Calculated properties

gas-phase reaction InCl3(OMe2) → InCl3 + Me2O by a collision-limit estimate on PBE0-D3(BJ) (remark: not checked against measurements) → log10 of an upper bound on the high-pressure rate constant in s⁻¹ at 200 °C 7.5, log10 of an upper bound on the high-pressure rate constant in s⁻¹ at 300 °C 9.3, log10 of an upper bound on the high-pressure rate constant in s⁻¹ at 400 °C 10.5
gas-phase reaction WCl6 → WCl5 + Cl by a collision-limit estimate on ωB97M-V//PBE0-D3(BJ) (remark: not checked against measurements; spin-orbit coupling is treated only roughly) → log10 of an upper bound on the high-pressure rate constant in s⁻¹ at 200 °C -2.2, log10 of an upper bound on the high-pressure rate constant in s⁻¹ at 300 °C 1.3, log10 of an upper bound on the high-pressure rate constant in s⁻¹ at 400 °C 3.7
gas-phase reaction AgCl(thf) → AgCl + THF, thf: tetrahydrofuran by a collision-limit estimate on ωB97M(2)//PBE0-D3(BJ) (remark: not checked against measurements) → log10 of an upper bound on the high-pressure rate constant in s⁻¹ at 200 °C 6.3, log10 of an upper bound on the high-pressure rate constant in s⁻¹ at 300 °C 8.2, log10 of an upper bound on the high-pressure rate constant in s⁻¹ at 400 °C 9.6
the gas-phase reaction GaMe2(GeH3) → GaMe2 + GeH3 by a collision-limit estimate on r²SCAN-D4//PBE0-D3(BJ) (remark: not checked against measurements) → log10 of an upper bound on the high-pressure rate constant in s⁻¹ at 200 °C -12.7, log10 of an upper bound on the high-pressure rate constant in s⁻¹ at 300 °C -7.6, log10 of an upper bound on the high-pressure rate constant in s⁻¹ at 400 °C -4.0